Simulation summary

Crystal  Symmetry  Case  lab value  Theory  Remark  Electron affinity χ [eV]
Sn2SSe3  Pm  sheet, 1 layer  -  PBE+D3(BJ)  doubtful  5.18
SrCl2 (100)  Pnnm, orthorhombic  t_film = 16.5 Å  -  r2SCAN+D3(BJ)-ATM  -  2.01
Bi2O2S (100)  I4/mmm, tetragonal  t_film = 7.6 Å  -  PBE+D3(BJ)  -  3.20
Sc3AlN4 (100)  I4/mmm, tetragonal  t_film = 6.6 Å  -  r2SCAN meta-GGA  -  2.74
WZ InP (10-10)  -  t_film = 3.6 Å  InP (zincblende, F-43m): electron affinity = 4.35 eV (300 K)  DFT-LDA  -  3.75
GaAlAs2 (100)  Pmn21, orthorhombic  t_film = 8.1 Å  -  DFT (PBE)  -  4.05
cadmoselite (CdSe)  -  (10-10) surface, t_film = 15.2 Å  CdSe (P63mc): electron affinity = 4.95 eV (approximate value)  PBE+D3(BJ)  -  4.62
CsICl2 (11-20)  R-3m, rhombohedral  t_film = 6.0 Å  -  DFT-LDA  -  3.94
Cd2ZnS2Se (100)  I-4m2, tetragonal  t_film = 4.1 Å  -  HSE06@PBE  -  3.36
InBP2 (11-20)  R3m, rhombohedral  t_film = 7.3 Å  -  DFT (PBEsol)  -  4.47
LiAlS2 (11-20)  R3m, rhombohedral  t_film = 11.3 Å  -  PBE+D3  -  3.71
Ti2N2O (010)  Cc, monoclinic  t_film = 5.1 Å  -  DFT-LDA  -  4.67
Mg3P2 (111)  Pn-3m, cubic  t_film = 13.9 Å  -  PBE0@PBE  -  2.29
InGaN2 (100)  Pmn21, orthorhombic  t_film = 6.8 Å  -  DFT (PBE)  -  4.63
InAlO3 (11-20)  R3c, rhombohedral  t_film = 5.2 Å  -  DFT (PBEsol)  -  4.81
MoSeTe  P63mc, hexagonal  2D form, thickness 1 layer  -  DFT-LDA  doubtful  3.62
K3P (0001)  P63/mmc, hexagonal  t_film = 15.2 Å  -  PBE+D3  -  1.86
In2SeS  R3m, rhombohedral  2D form, thickness 1 layer  -  DFT-LDA  doubtful  4.64
rutile GeO2 (100)  -  t_film = 4.4 Å  -  HSE03  -  5.65
Zn2SSe  P3m1  (11-20) surface, 3.9 Å film  -  HSE06@PBE  -  3.02
Sn2STe (11-20)  R-3m, rhombohedral  t_film = 8.5 Å  -  SCAN  -  3.83
SnPt2Se6  C2/m, monoclinic  2D form, thickness 1 layer  -  DFT-LDA  -  4.70
hafnon (HfSiO4)  -  (110) surface, t_film = 9.3 Å  -  HSE06@PBE  -  2.88
SrCa3O4  R-3m  (11-20) surface, 8.6 Å film  -  DFT (PBEsol)  -  1.44